Computed values

gas-phase reaction Ru(tmm)(CO)2 + Si(OH)3(Si(OH)3) → Ru(Si(OH)3)2(tmm)(CO)2, second reactant: a molecular model of an oxygen vacancy, which is an Si-Si bond; surface modeled: silica; tmm: trimethylenemethane
functional: r2SCAN-D4//ωB97X-D3(BJ)
remark: not checked against measurements
298 K activation enthalpy for the singlet channel measured from the separated-reactant asymptote: -30.8 kJ mol⁻¹

initially bare wurtzite ZnO(10-10), after replacing 3.0 O per nm² by 2 F each, reaction O(surface) + F2(g) → 2 F(surface) + 1/2 O2(g), 1.34 nm² cell
functional: HSE06//r2SCAN+rVV10
remark: not checked against measurements
average ΔE of reaction over the coverage range from zero to the present coverage: -4.76 eV

dried a-SiO<sub>2</sub> with strained, exposed Si sites and 1.4 free OH/nm², reaction O-H* + Ru(tmm)(CO)3 → O-Ru(CO)3(tmm·H)* (Ru(tmm)(CO)3 = tricarbonyl(trimethylenemethane)ruthenium) at a full inhibitor layer of aniline (bound by aniline → C6H6N* + H*; 1.4 per nm²), A = 1.45 nm², P = 10 Pa
functional: transition-state theory on optB88-vdW//r2SCAN+rVV10
remark: not checked against measurements; a higher saddle may lie on the way; an unconfirmed saddle; one patch of a glass that a learned potential made; the slab has a lower form; with estimated vibrations
E<sub>a</sub>(from adsorbed state, 250 °C) in the Arrhenius rate law: 1.12 eV
log10 of the forward rate constant from the adsorbed state (s⁻¹) at 250 °C: 1.7
log k<sub>b</sub> (base 10, backward reaction, s⁻¹) at 250 °C: 2.7
log10 of forward reaction events per site per second at 250 °C, disregarding the reverse reaction: -4.5

cubic Y<sub>2</sub>O<sub>3</sub> (Ia-3, cubic), interstitial O (O<sub>i</sub>), charge -1, spin 1/2, about C1 symmetry, nucleus: Y with 7 O at 2.26 to 2.38 Å, 2.26 Å from the atom with the most spin, mean of 2 alike
functional: DFT-HSE06
remark: this charge is never the stable one; the isotropic part lacks core polarization
⁸⁹Y principal hyperfine coupling constant (smallest in magnitude): 6.20 MHz
intermediate-magnitude principal component of A(⁸⁹Y): 7.86 MHz
⁸⁹Y principal hyperfine coupling constant (largest in magnitude): 8.27 MHz

reaction Ir(MeCp)(chd)(g) + 9/2 H2(g) → Ir(s) + 6 C2H4(g), chd: 1,3-cyclohexadiene
functional: optB88-vdW//rev-vdW-DF2
remark: this method missed its lab check, putting depositions too far uphill
electronic energy of reaction: 0.31 eV
Δ<sub>r</sub>G at 200 °C, p<sub>i</sub> = 1 bar for every gas: -0.54 eV
Δ<sub>r</sub>G at 300 °C, p<sub>i</sub> = 1 bar for every gas: -0.82 eV
Δ<sub>r</sub>G at 400 °C, p<sub>i</sub> = 1 bar for every gas: -1.08 eV

beta-Ga2O3 (C2/m), Mg on Ga's site, on the Ga site with 6 O neighbours at a mean 2.00 Å, net spin 1 μB at charge 0 and 0 μB at charge -1
functional: HISS
remark: the host also self-traps holes; this level is far from its measurements; from an extrapolated curve; such barriers missed their lab check, and real ones can be far lower
classical hole capture barrier at charge -1 from the configuration coordinate diagram: 0.00 eV

gas-phase reaction Ti(OMe)3(OiPr) → Ti(OMe)3 + OiPr
functional: ωB97M(2)//PBE0-D3(BJ)
remark: not checked against measurements
BDE at 298 K: 402.3 kJ mol⁻¹

H interstitial in amorphous In-Ga-Zn-O (In:Ga:Zn = 1:4:1), 174-atom model no. 4, E<sub>F</sub> = E<sub>CBM</sub>, chemical potential from ½H<sub>2</sub>
functional: DFT-r2SCAN
remark: a learned potential made the glass; the activation energy is too high, to judge by measurements
formation energy of the most stable site plus percolation barrier for migration, charge +1: 0.50 eV

[Ru(HO<sub>2</sub>)(H<sub>2</sub>O)<sub>5</sub>]³⁺(aq), octahedral, triplet, ligand bound by 1 O, protonated at O; ligand, in any protonation state: peroxide
functional: B3LYP-D4/C-PCM with no outer waters
remark: a structure keeps a stray imaginary mode; a ligand is largely a radical, so the oxidation state is only formal
highest vibrational wavenumber in the harmonic approximation: 3770 1/cm

SiH(CO)⁺ + H + 2e⁻ channel in electron ionization of gaseous SiH<sub>2</sub>(CO)
functional: r2SCAN-D4//ωB97X-D3(BJ)
remark: not checked against measurements
thermochemical reaction threshold ΔE(0 K): 11.43 eV

vacuum-separated ZrO<sub>2</sub> (100) slab containing 8 cation planes and constructed from the tetragonal structure (space group P42/nmc), indices based on a 3.6 × 3.6 × 5.2 Å unit cell, F substituted for 2 O per 37 Å² on each face, 2 F per O removed
functional: r2SCAN+rVV10
remark: not checked against measurements
mean effective coordination number CN_eff for cation plane 1 from the top surface and its counterpart from the bottom surface: 5.3
mean effective coordination number CN_eff for cation plane 2 from the top surface and its counterpart from the bottom surface: 7.0
mean effective coordination number CN_eff for cation plane 3 from the top surface and its counterpart from the bottom surface: 6.9
mean effective coordination number CN_eff for cation plane 4 from the top surface and its counterpart from the bottom surface: 6.7

a 5-atom Co cluster on monolayer WSe2, unreacted with the surface
functional: DFT-PBEsol
remark: the same calculation in r2SCAN+rVV10 missed its lab check; rests on an intact structure that is metastable against reacting with the surface
energy of the heaped or upright form less the flat-lying form: -1.07 eV

C<sub>2</sub>H<sub>2</sub>* dissociation to 2 CH* on Rh(111) pre-covered with 4.0 N atoms/nm², 1.01 nm² of surface per periodic cell
functional: harmonic transition-state theory on RPBE//rev-vdW-DF2
remark: the saddle has no imaginary mode on a rigid slab; DFT didn't follow the whole path
log10 k<sub>fwd</sub> (s⁻¹) at 200 °C: 6.2
log10 k<sub>fwd</sub> (s⁻¹) at 300 °C: 7.4
log10 k<sub>fwd</sub> (s⁻¹) at 400 °C: 8.2
log10 of the reverse rate coefficient in s⁻¹ per surface site at 300 °C, for unit coverages of the reacting species: 5.9

Si<sub>4</sub>O<sub>5</sub>N<sub>2</sub>/Si(001) interface, Si atom (bonded to 1 F at 1.64 Å and 3 Si at 2.32 to 2.37 Å; bonded to the added F; 1.0 Å into the Si from the interface) at a Si dangling bond (backed by three Si, a centre of the Pb family) with added F (charge 0; 0.9 Å into the Si from the interface) in a stack
functional: PBEsol ΔSCF on HSE06 geometries
remark: atoms' shifts narrowly missed their lab check; one small model of the interface; the frozen core made Si's shifts 12% too large in test molecules
Si 2p binding energy shift with respect to the same atom without the defect: 1.01 eV
Si 2p core-level shift in the initial-state approximation, with respect to the same atom in the absence of the defect: 0.89 eV
final-state term of ΔE<sub>B</sub>(Si 2p) relative to the same atom in the defect-free model: 0.12 eV

CaRhIn (Pnma), r2SCAN structure, axes b < a < c
functional: DFT-r2SCAN
(ρ₀λ)_a, constant mean free path: 17.4 ×10⁻¹⁶ Ω m²
resistivity–mean free path product for transport along b, constant-λ approximation: 12.7 ×10⁻¹⁶ Ω m²
ρλ along the c axis at constant λ: 16.1 ×10⁻¹⁶ Ω m²
resistivity times electron mean free path (same λ for all states, from the directional mean of the conductivity): 15.2 ×10⁻¹⁶ Ω m²

Hf<sub>5</sub>Al<sub>3</sub> (P6<sub>3</sub>/mcm, hexagonal)
functional: optB88-vdW//rev-vdW-DF2
remark: has imaginary modes
formation enthalpy at 298 K including harmonic vibrational contributions: -0.284 eV/atom

Pt in place of one Ta atom 1.3 Å below the Al-terminated Al3Ta(110) surface
functional: rev-vdW-DF2
remark: this method missed its lab check on pure metals
formation energy of substitutional Pt on the Ta site (referenced to the elemental solids): -0.19 eV
segregation energy ΔE<sub>seg</sub> referenced to a like site 4.0 Å beneath the surface (negative values favour this site): 0.10 eV

CH2NH2 adsorbed on Cu(111)
functional: r2SCAN+rVV10//rev-vdW-DF2
remark: the same calculation in rev-vdW-DF2 missed its lab check
ΔE<sub>form</sub> with CH<sub>4</sub>, NH<sub>3</sub> and H<sub>2</sub> gases as the energy reference: 1.30 eV

CH<sub>2</sub>NH adsorption on Ru/Si-terminated CsCl-type RuSi(110)
functional: optB88-vdW//rev-vdW-DF2
remark: the same calculation in rev-vdW-DF2 missed its lab check
energy of adsorption (negative = exothermic): -1.19 eV
ΔE<sub>form</sub> with CH<sub>4</sub>, NH<sub>3</sub> and H<sub>2</sub> gases as the energy reference: 1.16 eV

F replacing O in amorphous Al<sub>2</sub>O<sub>3</sub> between platinum (111) electrodes, at interface 1, 2.5 Å away from the last atomic plane of the electrode, bonded to 2×Al and 1×Pt, 9.9×10¹³ cm⁻²
functional: DFT-HSE06
remark: one site in one model; run without spin; not checked against measurements
formation energy with the electron reservoir at the electrode Fermi level and F<sub>2</sub> and O<sub>2</sub> molecules as the atomic reservoirs: -1.07 eV

amorphous-phase TiO<sub>2</sub>, reaction Ti-O + H2 → Ti-H + H-O of one molecule with one Ti-O bond, for one representative 1.92 Å Ti–O bond, attacked Ti coordinated by 6 O, leaving O by 3 Ti, at 97° and 155° to the breaking bond
functional: rev-vdW-DF2 on r2SCAN+rVV10 geometries
remark: not checked against measurements; a learned potential made the glass; other bonds change too; the search is unsure in glasses with a metal
energy of the pre-reaction complex relative to the gas-phase molecule and the bare glass: 0.70 eV

TiN (Fm-3m), Cl migration by the interstitial mechanism, at rest Cl takes a site of N and pushes that atom out
functional: r2SCAN+rVV10 + harmonic transition-state theory on rescaled r2SCAN geometries and vibrations
remark: not checked against measurements; the small cell strains the interstitial, raising its energy; the small cell strains the saddle, raising its energy; most of the impurity would be trapped at vacancies, so a measured diffusivity would be lower
log10 of the diffusion coefficient in m²/s at 100 °C: -45.1
log10 of the diffusion coefficient in m²/s at 400 °C: -28.3
log10 of the diffusion coefficient in m²/s at 800 °C: -20.6
activation energy for diffusion from the Arrhenius slope at 400 °C: 2.77 eV
log10 D<sub>0</sub> (D<sub>0</sub> in m²/s, T = 400 °C): -7.6

the gas-phase ion-pair formation e⁻ + SiMe2(NMe2)2 → SiMe2(NMe2)⁺ + NMe2⁻ + e⁻
functional: CCSD(T)//ωB97X-D3(BJ)
remark: not checked against measurements
thermochemical reaction threshold ΔE(0 K): 9.08 eV

surface reaction IrH(PF<sub>3</sub>)<sub>3</sub>(a) → IrH(PF<sub>3</sub>)<sub>2</sub>(a) + PF<sub>3</sub>(a) over Si-terminated IrSi(011) (axes b < a < c)
functional: rev-vdW-DF2
transition-state Ir–P bond length for the bond being broken: 3.04 Å
imaginary frequency of the transition state (magnitude, rigid slab): 76 1/cm
total net Bader charge of the adsorbed species in the TS geometry: -0.42 e
ZPE difference between transition state and initial state: -0.03 eV

gas-phase ion-pair formation e⁻ + GeMe2(NH2)2 → GeMe(NH2)2⁺ + CH3⁻ + e⁻
functional: ωB97M-V//ωB97X-D3(BJ)
remark: not checked against measurements
thermochemical reaction threshold ΔE(0 K): 9.13 eV

Se vacancy filled by CO in a freestanding 2H-MoSe<sub>2</sub> monolayer
functional: DFT-HSE06
remark: such values missed their lab check
(0/+) thermodynamic transition level above the valence band edge: -0.08 eV
donor ionization energy (0/+): 2.06 eV
(+1/0) charge transition level relative to the vacuum level: -5.81 eV
acceptor ionization energy (−/0): 1.18 eV
(−/0) thermodynamic transition level below the conduction band edge: 0.79 eV
(0/-1) charge transition level relative to the vacuum level: -4.54 eV

polar o-phase (Pca21) Hf<sub>0.5</sub>Zr<sub>0.5</sub>O<sub>2</sub> (111) film with 3 layers of metal ions and vacuum on both sides, polar axis along c, alternating Hf and Zr planes, 4 H<sub>2</sub>O adsorbed per 45 Å² surface cell on each side
functional: r2SCAN+rVV10
remark: this method missed its lab check; includes the effect of the field from its faces' net charge
average adsorption energy E<sub>ads</sub> per H<sub>2</sub>O molecule, referenced to the clean slab (negative if favourable): -1.300 eV

rutile TiO2 with 1 B for Ti and 1 Ta for Ti in 8 formula units, lowest arrangement found, stress-free, space group P1
functional: r2SCAN+rVV10
remark: not checked against measurements
mean Ti–X distance (X = bonded atom): 1.936 Å
shortest Ti bond length: 1.778 Å
effective coordination number (ECN) of titanium: 5.5
maximum atomic displacement of Ti relative to its ideal position: 0.17 Å
mean Ta–X distance (X = bonded atom): 1.977 Å
shortest Ta bond length: 1.894 Å

N_O defect in a-In-Ga-O (In/Ga = 1/5), site: O, original bonds: O–Ga 1.80 Å, O–Ga 1.85 Å, O–Ga 1.95 Å
functional: HISS
remark: a learned potential made the glass; not checked against measurements, and a related check on crystals missed; a single hole may be bound too weakly; one site in one model
effective two-electron correlation energy (U_eff): 1.47 eV

Mo/N-terminated β-Mo<sub>2</sub>N(001) with adsorbed CH<sub>3</sub>NH<sub>2</sub>
functional: r2SCAN+rVV10//rev-vdW-DF2
remark: the same calculation in rev-vdW-DF2 missed its lab check
energy of adsorption (negative = exothermic): -1.57 eV
ΔE<sub>form</sub> with CH<sub>4</sub>, NH<sub>3</sub> and H<sub>2</sub> gases as the energy reference: -0.42 eV

zinc-blende BP (F-43m), O on P's site
functional: DFT-HSE06
remark: this method missed its lab check
(0/+) thermodynamic transition level above the valence band edge: 0.76 eV
donor ionization energy (0/+): 1.20 eV
acceptor ionization energy (−/0): 1.82 eV
(−/0) thermodynamic transition level below the conduction band edge: 0.14 eV

TiO<sub>2</sub> in the rutile structure with Y on 2 of the Ti sites and 1 O site left vacant in 8 formula units, 0% biaxially strained (110) film, most stable arrangement identified, orthorhombic Imm2, axes as in ideal rutile, taking a ≤ b
functional: DFT-PBEsol
remark: not checked against measurements; for one orientation of the dopants; undoped rutile TiO2 comes out much too soft; includes local shifts around the defects
mean Ti polar displacement along the a axis: 0.083 Å
average Ti polar off-centering along b: 0.083 Å
average polar displacement of Ti along c: 0.000 Å
polarization P from ionic displacements and formal charges: 10.3 μC/cm²